Calculated properties

lanthanum chromate(V) (space group No. 141) by r2SCAN+U → n(La 5d) per atom summed over filled states 1.1, centroid of the occupied La 5d PDOS (E_VBM = 0) -4.57 eV, n(La 4f) per atom summed over filled states 0.2, centroid of the occupied La 4f PDOS (E_VBM = 0) -3.59 eV, n(Cr 3d) per atom summed over filled states 3.9, centroid of the occupied Cr 3d PDOS (E_VBM = 0) -5.00 eV
Na3La3PaS8 (space group No. 166) by r2SCAN+rVV10 → n(La 5d) per atom summed over filled states 1.7, n(La 4f) per atom summed over filled states 0.2, centroid of the occupied La 4f PDOS (E_VBM = 0) -2.96 eV, n(Pa 6d) per atom summed over filled states 2.4, n(Pa 5f) per atom summed over filled states 1.8, centroid of the occupied Pa 5f PDOS (E_VBM = 0) -1.33 eV
Sr5Ge2Te2 (space group No. 64) by r2SCAN+rVV10 → n(Te 5p) per atom summed over filled states 5.4, centroid of the occupied Te 5p PDOS (E_VBM = 0) -2.99 eV
Cu6FeTiSe8 (space group P-42m) by DFT (r2SCAN) → n(Cu 3d) per atom summed over filled states 9.6, barycentre of the filled part of the Cu 3d band referenced to the Fermi energy -2.43 eV, n(Fe 3d) per atom summed over filled states 6.5, barycentre of the filled part of the Fe 3d band referenced to the Fermi energy -3.49 eV, n(Ti 3d) per atom summed over filled states 2.9, barycentre of the filled part of the Ti 3d band referenced to the Fermi energy -2.14 eV
CuFeO(PO4) (space group No. 62) by r2SCAN+U → n(Cu 3d) per atom summed over filled states 9.2, centroid of the occupied Cu 3d PDOS (E_VBM = 0) -1.99 eV, n(Fe 3d) per atom summed over filled states 5.6, centroid of the occupied Fe 3d PDOS (E_VBM = 0) -6.32 eV, n(P 3p) per atom summed over filled states 1.0, centroid of the occupied P 3p PDOS (E_VBM = 0) -6.27 eV
Ca8Bi5As (space group No. 82) by r2SCAN+rVV10 → n(Bi 6s) per atom summed over filled states 1.8, barycentre of the filled part of the Bi 6s band referenced to the Fermi energy -10.03 eV, n(Bi 6p) per atom summed over filled states 4.7, barycentre of the filled part of the Bi 6p band referenced to the Fermi energy -1.40 eV, n(As 4s) per atom summed over filled states 1.8, barycentre of the filled part of the As 4s band referenced to the Fermi energy -9.58 eV
C18H8BrCl2F3N4 (space group No. 2) by r2SCAN+rVV10 → n(Br 4p) per atom summed over filled states 5.0, centroid of the occupied Br 4p PDOS (E_VBM = 0) -2.34 eV, n(Cl 3p) per atom summed over filled states 5.0, centroid of the occupied Cl 3p PDOS (E_VBM = 0) -3.40 eV, n(F 2p) per atom summed over filled states 5.2, centroid of the occupied F 2p PDOS (E_VBM = 0) -6.10 eV
BaAg2Al2 (space group No. 139) by DFT (r2SCAN) → n(Ba 5p) per atom summed over filled states 6.0, barycentre of the filled part of the Ba 5p band referenced to the Fermi energy -13.53 eV, n(Ag 4d) per atom summed over filled states 9.8, barycentre of the filled part of the Ag 4d band referenced to the Fermi energy -5.34 eV, n(Al 3p) per atom summed over filled states 2.5, barycentre of the filled part of the Al 3p band referenced to the Fermi energy -2.58 eV
CH2O2·HF (space group No. 62) by r2SCAN+rVV10 → n(F 2p) per atom summed over filled states 5.6, centroid of the occupied F 2p PDOS (E_VBM = 0) -2.36 eV
Ca2PtAu3Ge4 (space group No. 115) by DFT (r2SCAN) → n(Ge 4p) per atom summed over filled states 3.2, barycentre of the filled part of the Ge 4p band referenced to the Fermi energy -3.61 eV
Pd8CuSi2 (space group No. 12) by DFT (r2SCAN) → n(Pd 4d) per atom summed over filled states 9.3, barycentre of the filled part of the Pd 4d band referenced to the Fermi energy -3.03 eV, n(Cu 3d) per atom summed over filled states 9.8, barycentre of the filled part of the Cu 3d band referenced to the Fermi energy -2.09 eV, n(Si 3p) per atom summed over filled states 2.6, barycentre of the filled part of the Si 3p band referenced to the Fermi energy -4.81 eV
Mn3Ir4Ga (space group No. 47) by DFT (r2SCAN) → n(Mn 3d) per atom summed over filled states 5.5, barycentre of the filled part of the Mn 3d band referenced to the Fermi energy -2.93 eV, n(Ir 5d) per atom summed over filled states 8.1, barycentre of the filled part of the Ir 5d band referenced to the Fermi energy -3.19 eV, n(Ga 4s) per atom summed over filled states 1.1, barycentre of the filled part of the Ga 4s band referenced to the Fermi energy -8.08 eV
La4Cu2Ag5 (space group No. 10) by DFT (r2SCAN) → n(Ag 4d) per atom summed over filled states 9.7, barycentre of the filled part of the Ag 4d band referenced to the Fermi energy -5.28 eV
TiSn(PO4)2 (space group No. 11) by r2SCAN+rVV10 → n(P 3p) per atom summed over filled states 1.0, centroid of the occupied P 3p PDOS (E_VBM = 0) -6.13 eV, n(O 2p) per atom summed over filled states 4.9, centroid of the occupied O 2p PDOS (E_VBM = 0) -4.00 eV
GdRh2B2C (space group No. 139) by DFT (r2SCAN) → n(Gd 5d) per atom summed over filled states 1.7, barycentre of the filled part of the Gd 5d band referenced to the Fermi energy -3.22 eV, n(Gd 4f) per atom summed over filled states 7.1, barycentre of the filled part of the Gd 4f band referenced to the Fermi energy -4.96 eV, n(Rh 4d) per atom summed over filled states 8.2, barycentre of the filled part of the Rh 4d band referenced to the Fermi energy -2.64 eV
C12H10CdN2O4 (space group No. 98) by r2SCAN+rVV10 → n(C 2p) per atom summed over filled states 2.7, centroid of the occupied C 2p PDOS (E_VBM = 0) -5.10 eV, n(O 2p) per atom summed over filled states 4.8, centroid of the occupied O 2p PDOS (E_VBM = 0) -2.88 eV